HSE06 with spin–orbit coupling predicts that holes in Sc2Se2S in C2/m has a Seebeck coefficient at 900 K (doping 1e+18 per cm³) of 604 μV/K, a Seebeck coefficient at 900 K (doping 1e+19 per cm³) of 407 μV/K, a Seebeck coefficient at 900 K (doping 1e+20 per cm³) of 220 μV/K and a Seebeck coefficient at 900 K (doping 1e+21 per cm³) of 91 μV/K.
r2SCAN with spin–orbit coupling gives conduction electrons in Pb2ZrTiO6 (PZT 50/50) in Cm a Seebeck coefficient at 900 K (doping 1e+18 per cm³) of -738 μV/K, a Seebeck coefficient at 900 K (doping 1e+19 per cm³) of -540 μV/K, a Seebeck coefficient at 900 K (doping 1e+20 per cm³) of -346 μV/K and a Seebeck coefficient at 900 K (doping 1e+21 per cm³) of -175 μV/K.
r2SCAN with spin–orbit coupling gives electrons in Hg2CdO2(SO4) in P-1 a Seebeck coefficient at 900 K (doping 1e+18 per cm³) of -552 μV/K, a Seebeck coefficient at 900 K (doping 1e+19 per cm³) of -355 μV/K and a Seebeck coefficient at 900 K (doping 1e+20 per cm³) of -171 μV/K.
r2SCAN with spin–orbit coupling predicts that mobile holes (h⁺) in TaRuAs in F-43m (remark: The undoped crystal's own electrons and holes change the coefficient by 10 μV/K or more up to 10¹⁹ per cm³ at 900 K, and the second set's often at heavier doping and lower temperature too. Those values hang on the gap, and on giving electrons and holes the same relaxation time. r2SCAN usually makes a gap too narrow. HSE06 gives these bands a gap of 1.32 eV) has a Seebeck coefficient at 900 K (doping 1e+18 per cm³) of 177 μV/K, a Seebeck coefficient at 900 K (doping 1e+19 per cm³) of 541 μV/K, a Seebeck coefficient at 900 K (doping 1e+20 per cm³) of 364 μV/K and a Seebeck coefficient at 900 K (doping 1e+21 per cm³) of 184 μV/K.
r2SCAN with spin–orbit coupling gives conduction electrons in BiAuSeS in R3m (remark: The undoped crystal's own electrons and holes change the coefficient by 10 μV/K or more up to 10¹⁹ per cm³ at 600 K and up to 10¹⁹ at 900 K, and the second set's often at heavier doping and lower temperature too. Those values hang on the gap, and on giving electrons and holes the same relaxation time. r2SCAN usually makes a gap too narrow. HSE06 gives these bands a gap of 0.71 eV) a Seebeck coefficient at 900 K (doping 1e+18 per cm³) of -46 μV/K, a Seebeck coefficient at 900 K (doping 1e+19 per cm³) of -119 μV/K and a Seebeck coefficient at 900 K (doping 1e+20 per cm³) of -141 μV/K.
HSE06 with spin–orbit coupling gives conduction electrons in Sr3CrN3 in P63/m a Seebeck coefficient at 900 K (doping 1e+18 per cm³) of -12 μV/K, a Seebeck coefficient at 900 K (doping 1e+19 per cm³) of -12 μV/K, a Seebeck coefficient at 900 K (doping 1e+20 per cm³) of -12 μV/K and a Seebeck coefficient at 900 K (doping 1e+21 per cm³) of -2 μV/K.
r2SCAN with spin–orbit coupling predicts that holes in AgInSe2 in R-3m (remark: The undoped crystal's own electrons and holes change the coefficient by 10 μV/K or more up to 10²¹ per cm³ at 300 K, up to 10²¹ at 600 K and up to 10²¹ at 900 K, and the second set's often at heavier doping and lower temperature too. Those values hang on the overlap, and on giving electrons and holes the same relaxation time. r2SCAN can close a real gap. HSE06 gives these bands a gap of 0.15 eV) has a Seebeck coefficient at 900 K (doping 1e+18 per cm³) of 34 μV/K, a Seebeck coefficient at 900 K (doping 1e+19 per cm³) of 36 μV/K, a Seebeck coefficient at 900 K (doping 1e+20 per cm³) of 49 μV/K and a Seebeck coefficient at 900 K (doping 1e+21 per cm³) of 117 μV/K.
r2SCAN with spin–orbit coupling gives mobile holes (h⁺) in YZn3N3 in P63/mmc (remark: The undoped crystal's own electrons and holes change the coefficient by 10 μV/K or more up to 10¹⁸ per cm³ at 900 K, and the second set's often at heavier doping and lower temperature too. Those values hang on the gap, and on giving electrons and holes the same relaxation time. r2SCAN usually makes a gap too narrow. HSE06 gives these bands a gap of 1.84 eV) a Seebeck coefficient at 900 K (doping 1e+18 per cm³) of 587 μV/K, a Seebeck coefficient at 900 K (doping 1e+19 per cm³) of 491 μV/K, a Seebeck coefficient at 900 K (doping 1e+20 per cm³) of 295 μV/K and a Seebeck coefficient at 900 K (doping 1e+21 per cm³) of 104 μV/K.
r2SCAN with spin–orbit coupling predicts that electrons in RhSbP in P21/c (remark: The undoped crystal's own electrons and holes change the coefficient by 10 μV/K or more up to 10¹⁹ per cm³ at 600 K and up to 10²⁰ at 900 K, and the second set's often at heavier doping and lower temperature too. Those values, of which some even have their sign reversed, hang on the gap, and on giving electrons and holes the same relaxation time. r2SCAN usually makes a gap too narrow. HSE06 gives these bands a gap of 0.71 eV) has a Seebeck coefficient at 900 K (doping 1e+18 per cm³) of 103 μV/K, a Seebeck coefficient at 900 K (doping 1e+19 per cm³) of -65 μV/K, a Seebeck coefficient at 900 K (doping 1e+20 per cm³) of -345 μV/K and a Seebeck coefficient at 900 K (doping 1e+21 per cm³) of -183 μV/K.
HSE06 with spin–orbit coupling gives mobile holes (h⁺) in CuInZrSe2S in Cmcm a Seebeck coefficient at 900 K (doping 1e+18 per cm³) of 360 μV/K, a Seebeck coefficient at 900 K (doping 1e+19 per cm³) of 404 μV/K, a Seebeck coefficient at 900 K (doping 1e+20 per cm³) of 223 μV/K and a Seebeck coefficient at 900 K (doping 1e+21 per cm³) of 78 μV/K.
r2SCAN with spin–orbit coupling predicts that mobile holes (h⁺) in C4H8Li2O8 in P-1 has a Seebeck coefficient at 900 K (doping 1e+18 per cm³) of 789 μV/K, a Seebeck coefficient at 900 K (doping 1e+19 per cm³) of 590 μV/K, a Seebeck coefficient at 900 K (doping 1e+20 per cm³) of 391 μV/K and a Seebeck coefficient at 900 K (doping 1e+21 per cm³) of 188 μV/K.
r2SCAN with spin–orbit coupling predicts that mobile holes (h⁺) in monoclinic indium germanate has a Seebeck coefficient at 900 K (doping 1e+18 per cm³) of 871 μV/K, a Seebeck coefficient at 900 K (doping 1e+19 per cm³) of 673 μV/K, a Seebeck coefficient at 900 K (doping 1e+20 per cm³) of 475 μV/K and a Seebeck coefficient at 900 K (doping 1e+21 per cm³) of 280 μV/K.
r2SCAN with spin–orbit coupling predicts that mobile holes (h⁺) in BaSb2B4O12 in C2/c (remark: The holes are so heavy that they may hop rather than move in bands, which the calculation assumes) has a Seebeck coefficient at 900 K (doping 1e+18 per cm³) of 799 μV/K, a Seebeck coefficient at 900 K (doping 1e+19 per cm³) of 601 μV/K, a Seebeck coefficient at 900 K (doping 1e+20 per cm³) of 403 μV/K and a Seebeck coefficient at 900 K (doping 1e+21 per cm³) of 204 μV/K.
r2SCAN with spin–orbit coupling predicts that mobile holes (h⁺) in Ba2Zn2O2TeSe in P3m1 has a Seebeck coefficient at 900 K (doping 1e+18 per cm³) of 529 μV/K, a Seebeck coefficient at 900 K (doping 1e+19 per cm³) of 332 μV/K, a Seebeck coefficient at 900 K (doping 1e+20 per cm³) of 145 μV/K and a Seebeck coefficient at 900 K (doping 1e+21 per cm³) of 68 μV/K.
HSE06 with spin–orbit coupling gives mobile holes (h⁺) in Cu2CdGeTe2Se2 in C2 a Seebeck coefficient at 900 K (doping 1e+18 per cm³) of 347 μV/K, a Seebeck coefficient at 900 K (doping 1e+19 per cm³) of 419 μV/K, a Seebeck coefficient at 900 K (doping 1e+20 per cm³) of 241 μV/K and a Seebeck coefficient at 900 K (doping 1e+21 per cm³) of 111 μV/K.
r2SCAN with spin–orbit coupling gives mobile holes (h⁺) in Li4Pt3Si in R32 (remark: The undoped crystal's own electrons and holes change the coefficient by 10 μV/K or more up to 10²¹ per cm³ at 300 K, up to 10²¹ at 600 K and up to 10²¹ at 900 K, and the second set's often at heavier doping and lower temperature too. Those values hang on the overlap, and on giving electrons and holes the same relaxation time. HSE06 gives these bands no gap) a Seebeck coefficient at 900 K (doping 1e+18 per cm³) of 2 μV/K, a Seebeck coefficient at 900 K (doping 1e+19 per cm³) of 2 μV/K, a Seebeck coefficient at 900 K (doping 1e+20 per cm³) of 3 μV/K and a Seebeck coefficient at 900 K (doping 1e+21 per cm³) of 3 μV/K.